[DFT (r2SCAN)] orthorhombic LaBiScO₂ in Cmcm: mean Bader atomic volume of lanthanum = 20.0 Å3, mean Bader atomic volume of bismuth = 45.1 Å3, mean Bader atomic volume of scandium = 11.0 Å3, mean Bader atomic volume of oxygen = 13.4 Å3
[DFT (r2SCAN)] CaPd4SnP2 in P4/mmm: mean Bader atomic volume of calcium = 12.7 Å3, mean Bader atomic volume of palladium = 19.1 Å3, mean Bader atomic volume of tin = 17.9 Å3, mean Bader atomic volume of phosphorus = 17.1 Å3
[r2SCAN+U] orthorhombic BiMn₂O₂(AsO₄) in Pnma: mean Bader atomic volume of bismuth = 21.0 Å3, mean Bader atomic volume of manganese = 11.4 Å3, mean Bader atomic volume of arsenic = 7.8 Å3, mean Bader atomic volume of oxygen = 14.7 Å3
[r2SCAN+rVV10] C12H16Cl2O3S in P-1: mean Bader atomic volume of carbon = 9.6 Å3, mean Bader atomic volume of hydrogen = 6.3 Å3, mean Bader atomic volume of oxygen = 17.2 Å3, mean Bader atomic volume of sulfur = 5.4 Å3, mean Bader atomic volume of chlorine = 29.5 Å3
[DFT (r2SCAN)] trigonal CsNaNbF₆ in P3̄1c: mean Bader atomic volume of cesium = 37.9 Å3, mean Bader atomic volume of sodium = 8.3 Å3, mean Bader atomic volume of niobium = 10.7 Å3, mean Bader atomic volume of fluorine = 17.8 Å3
[DFT (r2SCAN)] tetragonal Ca₂PdGa₁₂ in P4/mmm: mean Bader atomic volume of calcium = 14.6 Å3, mean Bader atomic volume of palladium = 20.1 Å3, mean Bader atomic volume of gallium = 20.0 Å3
[DFT (r2SCAN)] Zr4CoBi2 in I4/mcm: mean Bader atomic volume of zirconium = 17.3 Å3, mean Bader atomic volume of cobalt = 18.6 Å3, mean Bader atomic volume of bismuth = 37.0 Å3
[r2SCAN+U+rVV10] triclinic CuTa₂F₁₂ in P1̄: mean Bader atomic volume of copper = 8.7 Å3, mean Bader atomic volume of tantalum = 8.7 Å3, mean Bader atomic volume of fluorine = 14.1 Å3
[DFT (r2SCAN)] rhombohedral LaNiZn₂ in R3m: mean Bader atomic volume of lanthanum = 24.7 Å3, mean Bader atomic volume of nickel = 17.6 Å3, mean Bader atomic volume of zinc = 18.0 Å3
[r2SCAN+U] tetragonal KAmW₄O₁₂ in P4/mmm: mean Bader atomic volume of potassium = 14.9 Å3, mean Bader atomic volume of americium = 17.8 Å3, mean Bader atomic volume of tungsten = 9.3 Å3, mean Bader atomic volume of oxygen = 13.3 Å3
[DFT (r2SCAN)] orthorhombic SrMgPtGa₂ in Imm2: mean Bader atomic volume of strontium = 19.1 Å3, mean Bader atomic volume of magnesium = 7.0 Å3, mean Bader atomic volume of platinum = 32.7 Å3, mean Bader atomic volume of gallium = 24.0 Å3
[DFT (r2SCAN)] tetragonal Ti₄In₃Ga in P4/mmm: mean Bader atomic volume of titanium = 13.5 Å3, mean Bader atomic volume of indium = 24.0 Å3, mean Bader atomic volume of gallium = 19.9 Å3
[DFT (r2SCAN)] tetragonal Ni₃Zn in I4/mmm: mean Bader atomic volume of nickel = 11.2 Å3, mean Bader atomic volume of zinc = 10.5 Å3
[r2SCAN+U] triclinic Cr₇TiO₁₂ in P1: mean Bader atomic volume of chromium = 7.7 Å3, mean Bader atomic volume of titanium = 7.9 Å3, mean Bader atomic volume of oxygen = 11.3 Å3
[DFT (r2SCAN)] HfPtZn11 in C2/m: mean Bader atomic volume of hafnium = 16.5 Å3, mean Bader atomic volume of platinum = 20.4 Å3, mean Bader atomic volume of zinc = 14.0 Å3
[DFT (r2SCAN)] tetragonal YScAu₄ in P4/mmm: mean Bader atomic volume of yttrium = 13.9 Å3, mean Bader atomic volume of scandium = 10.6 Å3, mean Bader atomic volume of gold = 23.3 Å3
[r2SCAN+U+rVV10] monoclinic C₂H₁₂Fe₂N₂O₁₀P₂ in P2₁/c: mean Bader atomic volume of nitrogen = 12.5 Å3, mean Bader atomic volume of hydrogen = 3.5 Å3, mean Bader atomic volume of iron = 7.5 Å3, mean Bader atomic volume of carbon = 7.9 Å3, mean Bader atomic volume of phosphorus = 2.8 Å3, mean Bader atomic volume of oxygen = 14.8 Å3
[DFT (r2SCAN)] hexagonal LaMg₆Zn₄ in P6̄m2: mean Bader atomic volume of lanthanum = 28.1 Å3, mean Bader atomic volume of magnesium = 8.1 Å3, mean Bader atomic volume of zinc = 37.1 Å3
[DFT (r2SCAN)] tetragonal Mo₂AlSi₃ in P4mm: mean Bader atomic volume of molybdenum = 16.7 Å3, mean Bader atomic volume of aluminum = 6.6 Å3, mean Bader atomic volume of silicon = 14.2 Å3
[DFT (r2SCAN)] cubic La(BH₄)₃ in Fm3̄c: mean Bader atomic volume of lanthanum = 19.6 Å3, mean Bader atomic volume of boron = 3.6 Å3, mean Bader atomic volume of hydrogen = 10.3 Å3
[DFT (r2SCAN)] monoclinic Ba₃Mg₂In₄ in C2/m: mean Bader atomic volume of barium = 31.7 Å3, mean Bader atomic volume of magnesium = 13.5 Å3, mean Bader atomic volume of indium = 47.7 Å3
[DFT (r2SCAN)] orthorhombic Ti₂Ge in Pnma: mean Bader atomic volume of titanium = 12.6 Å3, mean Bader atomic volume of germanium = 24.2 Å3
[DFT (r2SCAN)] hexagonal Ba₃CdRu₂O₉ in P6₃/mmc: mean Bader atomic volume of barium = 23.0 Å3, mean Bader atomic volume of cadmium = 12.7 Å3, mean Bader atomic volume of ruthenium = 9.6 Å3, mean Bader atomic volume of oxygen = 13.0 Å3
[r2SCAN+U+rVV10] triclinic C₇H₁₀CoN₂O₁₁ in P1̄: mean Bader atomic volume of nitrogen = 6.9 Å3, mean Bader atomic volume of hydrogen = 2.6 Å3, mean Bader atomic volume of cobalt = 9.1 Å3, mean Bader atomic volume of carbon = 8.7 Å3, mean Bader atomic volume of oxygen = 15.5 Å3
[DFT (r2SCAN)] trigonal BaSrCaMgSi₂O₈ in P3m1: mean Bader atomic volume of barium = 22.4 Å3, mean Bader atomic volume of strontium = 15.4 Å3, mean Bader atomic volume of calcium = 12.4 Å3, mean Bader atomic volume of magnesium = 4.4 Å3, mean Bader atomic volume of silicon = 2.8 Å3, mean Bader atomic volume of oxygen = 14.8 Å3
[DFT (r2SCAN)] rhombohedral La₃Co₂Ni₇ in R3̄m: mean Bader atomic volume of lanthanum = 19.4 Å3, mean Bader atomic volume of cobalt = 12.7 Å3, mean Bader atomic volume of nickel = 14.0 Å3
[DFT (r2SCAN)] La2Ni3IrAs4 in P-4m2: mean Bader atomic volume of lanthanum = 20.2 Å3, mean Bader atomic volume of nickel = 13.1 Å3, mean Bader atomic volume of iridium = 20.8 Å3, mean Bader atomic volume of arsenic = 18.6 Å3
[DFT (r2SCAN)] L12 ScPt₃: mean Bader atomic volume of scandium = 9.1 Å3, mean Bader atomic volume of platinum = 17.9 Å3
[DFT (r2SCAN)] monoclinic Fe₂Ni₂Cu in C2/m: mean Bader atomic volume of iron = 10.9 Å3, mean Bader atomic volume of nickel = 11.7 Å3, mean Bader atomic volume of copper = 11.4 Å3
[DFT (r2SCAN)] Sc4Mo2Si3C3 in C2/c: mean Bader atomic volume of scandium = 10.2 Å3, mean Bader atomic volume of molybdenum = 14.0 Å3, mean Bader atomic volume of silicon = 22.1 Å3, mean Bader atomic volume of carbon = 13.4 Å3
[r2SCAN+rVV10] tetragonal Rb₂HfBr₂Cl₄ in I4/mmm: mean Bader atomic volume of rubidium = 28.1 Å3, mean Bader atomic volume of hafnium = 11.6 Å3, mean Bader atomic volume of bromine = 36.4 Å3, mean Bader atomic volume of chlorine = 31.7 Å3
[DFT (r2SCAN)] hexagonal Mn₄GeC₂As in P6̄m2: mean Bader atomic volume of manganese = 9.1 Å3, mean Bader atomic volume of germanium = 17.4 Å3, mean Bader atomic volume of carbon = 10.0 Å3, mean Bader atomic volume of arsenic = 17.5 Å3